DFT results

[DFT-r2SCAN] Al3 Ga1 P1 Sb3(11-20) surface [No. 160], 6.4 Å film: ionisation energy = 5.26 eV
[DFT-r2SCAN] hexagonal gadolinia(0001) surface, 17.5 Å film (remark: doubtful: it includes the strain energy of another functional's geometry): specific surface energy = 0.87 J/m^2
[DFT-r2SCAN] NiCu2Al [P4/mmm], Hg substituting for Al, 1 in 8: density of states within about 0.4 eV of the Fermi energy = 0.398 states/eV per atom
[DFT-HSE06] As2 In3 P1(100) surface [No. 44], 6.4 Å film: electron affinity (EA) = 4.28 eV
[r²SCAN+rVV10] Ge3 Te4 [No. 166]: length of lattice vector a = 3.998 Å, cell length c = 41.57 Å, crystal density = 6.304 g/cm^3, nearest-neighbor distance averaged over all atoms = 2.818 Å, average layer-to-layer distance = 13.86 Å
[PBEsol+DMFT] copper metasilicate (CuSiO3) [No. 51], substitutional Sc on the Cu site (ScCu), 25% Sc (remark: not the ground state): largest long-lived d-shell local moment in the paramagnetic state = 0.898 μ_B, maximum short-time (τ = 0) d-shell moment = 0.962 μ_B
[BEEF-vdW] Mg4 O16 Te1 W3 [No. 5]: electron effective mass m* = 1.67 m₀
[DFT-PBEsol] LaCu10In [Pmmm], neutral Cu vacancy (site 2 of 5), 24-atom cell: density of states within about 0.4 eV of the Fermi energy = 0.410 states/eV per atom
[DFT-r2SCAN] Bi1 Mg5 Y6 [No. 71], neutral Y monovacancy (VY) (next to 2 Bi, 6 Mg and 6 Y), 24-atom cell, from the pure elements: defect formation energy = 1.48 eV
[DFT-r2SCAN] In1 La1 Ni2(11-20) surface [No. 166], 11.1 Å film: work function Φ = 3.57 eV
[SOGGA] Cd3 Hg1 S5 Zn1 [No. 160] (remark: doubtful: it includes the strain energy of another functional's geometry): E_form = -0.51 eV/atom
[rVV10] S1 Sb2 Se2 [No. 160], two-dimensional (2D) nanosheet, 2 layers (remark: doubtful): ionisation energy = 6.02 eV
[PBEsol+DMFT] Co1 Hf1 Ni1 Zr1(110) surface [No. 38], 3.8 Å film: calculated Eg = 0.00 eV
[mBEEF] Ga1 In2 Mg5 [No. 12], neutral interstitial Mg (Mg_{i}), 32-atom cell, from the pure elements (remark: doubtful: it includes the strain energy of another functional's geometry): defect formation energy = 0.85 eV
[DFT-HSE06] Lu1 N6 W2 Y1 [No. 15]: mixing enthalpy with respect to C2/c YWN3 and C2/c LuWN3 = 8.778 meV atom⁻¹
[HSE06+D3(BJ)] Zr3TiSeTe7 [P3m1], P substituting for Te (site 6 of 7), 1 in 21: substitution energy E_sub = 0.89 eV